DFT results

crystal & space group & theory & result \\
\hline
Sr2Ag4GaSn3 & P-4m2 & DFT-r2SCAN & Ag 4d orbital occupancy per atom 9.8; centroid of the occupied Ag 4d PDOS (E_F = 0) -5.11 eV; Ga 4s orbital occupancy per atom 1.5; centroid of the occupied Ga 4s PDOS (E_F = 0) -5.80 eV; Ga 4p orbital occupancy per atom 2.4; centroid of the occupied Ga 4p PDOS (E_F = 0) -2.55 eV \\
PtAl4B & I41/amd & DFT-r2SCAN & avg. Bader vol. (Pt) 39.1 Å3; avg. Bader vol. (Al) 6.6 Å3; avg. Bader vol. (B) 25.4 Å3 \\